[EAM (force field)] cubic PtCu2Al (110) (space group F-43m, no. 216), thickness t = 4.2 Å: surface energy γ = 1.65 J/m2
[r2SCAN meta-GGA] rhombohedral CsScS2 (11-20) (space group R3m, no. 160), thickness t = 17.2 Å: electron affinity = 1.83 eV
[SOGGA] rhombohedral YZnAsO (11-20) (space group R-3m, no. 166), thickness t = 9.8 Å (remark: doubtful: it includes the strain energy of another functional's geometry): surface energy γ = 0.89 J/m2
[r2SCAN+D3(BJ)] trigonal Hf3SnS4Se4 (space group P3m1, no. 156), Br_S center (site 2 of 4), 1 out of 12: substitution energy E_sub = 0.47 eV
[rMS-RPBEl] Cu2ZnSiS4 (space group Pmn21), Cd substituting for Si, 1 in 4 (remark: doubtful: it includes the strain energy of another functional's geometry): substitution energy E_sub = 1.76 eV
[HSE06+D3] monoclinic copper aluminum ditelluride (space group Pm, no. 6), free-standing 2D crystal, 3 monolayers: calculated minimum direct band gap = 1.597 eV; vs measured: bulk CuAlTe2 (I-42d): band gap 2.06 eV
[r2SCAN meta-GGA] orthorhombic SrNi4P2 (space group Cmmm, no. 65): DOS within ~0.2 eV of EF = 0.804 states/eV per atom
[r2SCAN meta-GGA] Cs4RhO4 (space group I4/m) (remark: not the ground state): ΔEf = -1.27 eV atom⁻¹
[HSE06 hybrid DFT] trigonal Zr3RuZn2 (space group P-3m1, no. 164), neutral B_i center, supercell size: 36 atoms: calculated HOMO-LUMO gap = 0.000 eV
[HSE06 hybrid DFT] K3LaF6 (space group C2/m), (010) surface, 10.0 Å film: E_vac − E_VBM = 8.77 eV
[PET-OMat-S (machine-learned potential)] Ca6FeN5 (space group P63/mcm), neutral Fe-on-Ca antisite, 24-atom cell, from the pure elements: defect formation enthalpy ΔHf = 2.00 eV
[HISS] Na3Ba3As2Bi, (10-10) film, about 7 Å thick (on the ordered crystal's own axes), with Ca for the outermost Ba: E_vac − E_VBM = 3.25 eV
[r2SCAN meta-GGA] Rb2RuCl4Br2 (space group I4/mmm), (100) surface, 14.2 Å film (remark: doubtful: the run may have ended in a false, metastable or unconverged electronic or spin state): electron affinity = 5.81 eV
[r2SCAN+D3(BJ)] 1T-hafnium ditelluride, Na_Hf center, 1 out of 9: cell length a = 3.998 angstrom, lattice parameter c = 6.629 angstrom, avg. dopant–NN distance (6 neighbors) = 3.034 angstrom, atomic volume change ΔΩ/Ω0 = -0.755 %
[evGW0@r2SCAN] tetragonal ordered ZnS0.25Se0.75 (space group P-4m2, no. 115): calculated largest Eg near the Fermi energy = 2.682 eV, calculated HOMO-LUMO gap = 2.682 eV
[r2SCAN meta-GGA] hexagonal rubidium magnesium chloride (space group P6_3/mmc, no. 194), neutral Vac_Mg center, pure-element reservoirs, 40-atom supercell: defect formation enthalpy ΔHf = 8.32 eV